Simulation summary

r²SCAN gives AgP2O6 (P21) a volume of 16.5 A^3/atom. r²SCAN predicts that tetragonal YbUN$_2$ (I4$_1$/amd) has a volume of 14.4 A^3/atom. r2SCAN+rVV10 predicts that orthorhombic Ba$_2$Cu$_2$MgS$_4$ (Fddd) has a volume of 22.4 A^3/atom. r²SCAN gives orthorhombic LaMnCo$_4$ (Cmmm) a theoretical energy gap of 0.00 eV. r²SCAN gives rhombohedral CaEu$_3$MgTe$_5$ (R3m) a mass density of 5.83 g/cm^3, a formation energy with respect to competing phases of 38 meV/atom, a cohesive energy per atom of 3.91 eV per atom and a D(E$_F$) of 0.07 per eV per atom. GGA-PBE gives orthorhombic NaCa$_3$Ag$_2$As$_3$ (Amm2) a net magnetization of 0.00 μB/atom. r²SCAN gives hexagonal Mn$_2$B (P6$_2$22) a largest local moment of 2.55 μB, a saturation magnetization of 0.00 T, an absolute DOS spin polarization at E$_F$ of 0.0 % and a ferromagnetic stabilization energy relative to the lowest competing magnetic order of -315 meV per magnetic atom. r2SCAN, for the best-conducting or the mean polarisation predicts that orthorhombic HfTaN$_3$ (Cmcm) (wavelength: 633, thickness: 10) has a ħω at interband Im ε = 1 (best-conducting or mean polarization) of 0.84 eV. r2SCAN+U gives triclinic LiMoF$_6$ (P-1) a theoretical energy gap of 1.60 eV. GGA-PBE gives tetragonal LiSmOSe (P4/nmm) a volume of 18.0 A^3/atom. GGA-PBE gives cubic BaOs$_4$P$_{12}$ (Im-3) a volume of 16.1 A^3/atom. r2SCAN+U predicts that monoclinic KMn$_2$F$_6$ (Cm) has a formation enthalpy of -2.92 eV per atom.